Computed values

crystal  symmetry  system  method  remark  result
Ba4Ga2O (barium gallium oxide)  P21/m  -  HISS  -  mean density of states in a window of roughly ±0.4 eV centred on EF 0.603 states/eV per atom
Sr2MgIr4Sb3  P-4m2  Pb substituting for Sb (5-fold site), 1 in 12  r²SCAN-L  -  mean density of states in a window of roughly ±0.4 eV centred on EF 0.511 states/eV per atom
PtNi3GeSi3  R3  -  AM05  doubtful: the average over energy may be far from the value at the Fermi level itself, and can even change the other way  mean density of states in a window of roughly ±0.4 eV centred on EF 0.401 states/eV per atom
Mo-Pt-Ni compound Mo6PtNi  P4/mmm  Re incorporated on the Mo sublattice (next to 8 Mo and 4 Ni), substituted fraction x = 1/24  HSE03  -  mean density of states in a window of roughly ±0.4 eV centred on EF 0.677 states/eV per atom
Ba-Sr-Pd compound BaSr2Pd  Cmcm  -  r²SCAN+SOC  -  mean density of states in a window of roughly ±0.4 eV centred on EF 0.718 states/eV per atom
BaLaTe2  P4/mmm  neutral Ba-on-La antisite, 32-atom cell  r²SCAN+D4  -  mean density of states in a window of roughly ±0.4 eV centred on EF 0.514 states/eV per atom
Mg-Rh-Ga compound Mg2RhGa  P63/mmc  Pb incorporated on the Ga sublattice, substituted fraction x = 1/8  LDA  -  mean density of states in a window of roughly ±0.4 eV centred on EF 0.520 states/eV per atom
ZrTiFe2  P4/mmm  V substituting for Ti, 1 in 8  r²SCAN  -  mean density of states in a window of roughly ±0.4 eV centred on EF 0.671 states/eV per atom
Pu-Ga compound PuGa6  P4/nbm  -  r²SCAN  not the ground state  mean density of states in a window of roughly ±0.4 eV centred on EF 0.645 states/eV per atom; spin polarisation in the vicinity of the Fermi level 60.70 %; maximum local spin moment 5.190 μ_B
SrPdAgGe2 (strontium palladium silver germanide)  I-4m2  Co incorporated on the Pd sublattice, substituted fraction x = 1/5  r²SCAN  -  mean density of states in a window of roughly ±0.4 eV centred on EF 0.430 states/eV per atom; spin polarisation in the vicinity of the Fermi level -4.50 %; cell spin magnetic moment 1.793 μ_B; maximum local spin moment 1.882 μ_B
Ti5Si3O  P63/mcm  Zr incorporated on the Ti sublattice (8-fold site), 3.33% Zr doping  MS-B86bl  -  mean density of states in a window of roughly ±0.4 eV centred on EF 0.516 states/eV per atom
Cu3AsS4  P-43m  neutral S vacancy defect, 32-atom simulation cell  r²SCAN+SOC  -  mean density of states in a window of roughly ±0.4 eV centred on EF 0.328 states/eV per atom
Ni9Zn2Sb (nickel zinc antimonide)  P4/mmm  neutral Zn vacancy defect, 48-atom simulation cell  SOGGA  -  mean density of states in a window of roughly ±0.4 eV centred on EF 1.142 states/eV per atom; spin polarisation in the vicinity of the Fermi level -32.45 %; cell spin magnetic moment 10.77 μ_B; maximum local spin moment 0.532 μ_B
Pt8PdCu2  C2/m  -  r²SCAN  -  mean density of states in a window of roughly ±0.4 eV centred on EF 1.103 states/eV per atom
Sc-Zr-Zn compound ScZrZn2  Fm-3m  neutral Sc vacancy defect, 32-atom simulation cell  PBEsol  -  mean density of states in a window of roughly ±0.4 eV centred on EF 0.849 states/eV per atom
TiHf4NbC6  P3m1  N substituting for C (site 1 of 6), 1 in 24  r²SCAN  -  mean density of states in a window of roughly ±0.4 eV centred on EF 0.179 states/eV per atom
Fe-Co-Pd compound Fe3Co7Pd2  Pmmm  neutral H in an interstitial position, 36-atom simulation cell  PBEsol  -  mean density of states in a window of roughly ±0.4 eV centred on EF 0.954 states/eV per atom; spin polarisation in the vicinity of the Fermi level -50.59 %; cell spin magnetic moment 60.21 μ_B
Si4C  I41/amd  As incorporated on the Si sublattice (next to 2 C), substituted fraction x = 1/40  r²SCAN  -  mean density of states in a window of roughly ±0.4 eV centred on EF 0.127 states/eV per atom
Sr-Mg-Y compound SrMg9Y2  R-3m  neutral Y vacancy defect, 48-atom simulation cell  LDA  -  mean density of states in a window of roughly ±0.4 eV centred on EF 0.822 states/eV per atom
ordered Hf0.5Zr1.25Ti0.25CN  C2/m  -  r²SCAN  -  mean density of states in a window of roughly ±0.4 eV centred on EF 0.295 states/eV per atom; ΔH_mix relative to HfTi3C2N2 (R-3m) and HfZr3C2N2 (R-3m) 21.68 meV atom⁻¹
Ta3Nb2VC6 (tantalum niobium vanadium carbide)  P3m1  -  r²SCAN+SOC  -  mean density of states in a window of roughly ±0.4 eV centred on EF 0.356 states/eV per atom
La2Ir4GaSi3 (lanthanum iridium gallium silicide)  P-4m2  neutral Ga-on-Si antisite (5-fold site), 30-atom simulation cell  r²SCAN  -  mean density of states in a window of roughly ±0.4 eV centred on EF 0.518 states/eV per atom
Y4AsP2  P21/m  neutral P vacancy defect, 28-atom simulation cell  PBEsol  -  mean density of states in a window of roughly ±0.4 eV centred on EF 0.671 states/eV per atom
CuGa2Te4 (copper gallium telluride)  P-42m  Bi incorporated on the Te sublattice, substituted fraction x = 1/16  r²SCAN  -  mean density of states in a window of roughly ±0.4 eV centred on EF 0.388 states/eV per atom